Computed values

Sr4AlRuO8 (space group Cmmm) by r2SCAN meta-GGA -> energy of formation -2.8 eV per atom
Sc2Zr2N3 (space group C2/m) by r2SCAN meta-GGA -> energy of formation -1.8 eV per atom
rammelsbergite (NiAs$_2$) (space group Pnnm, orthorhombic) by r2SCAN meta-GGA -> energy of formation -0.3 eV per atom
Ca$_6$Se$_5$ (space group C2/m, monoclinic) by r²SCAN+rVV10 -> energy of formation -2.1 eV per atom
Li2SnS3 (space group C2/c) by r2SCAN meta-GGA -> energy of formation -1.0 eV per atom
Ag2HgGeTe3S (space group Cm) by r²SCAN+rVV10 -> energy of formation -0.1 eV per atom
MgVP$_4$O$_{12}$ (space group C2/c, monoclinic) by r²SCAN+U -> energy of formation -2.6 eV per atom
Mg$_2$HfO$_4$ (space group Fd$\bar{3}$m, cubic) by r2SCAN meta-GGA -> energy of formation -3.2 eV per atom
GaSe2 (space group P-1) by r²SCAN+rVV10 -> energy of formation -0.5 eV per atom
SrPt$_2$O$_6$ (space group P$\bar{3}$1m, trigonal) by r2SCAN meta-GGA -> energy of formation -1.1 eV per atom
CuAlGeS$_4$ (space group I$\bar{4}$, tetragonal) by r2SCAN meta-GGA -> energy of formation -0.7 eV per atom
AgNi(SO4)2 (space group C2/m) by r²SCAN+U -> energy of formation -1.3 eV per atom
perovskite LuCrO$_3$ by r²SCAN+U -> energy of formation -3.2 eV per atom
AlScSe3 (space group Ama2, No. 40) by r²SCAN+rVV10 -> energy of formation -1.5 eV per atom
BiSbOS$_2$ (space group P4/nmm, tetragonal) by r²SCAN+rVV10 -> energy of formation -0.7 eV per atom
MgZn$_2$Se$_3$ (space group Cc, monoclinic) by r2SCAN meta-GGA -> energy of formation -1.0 eV per atom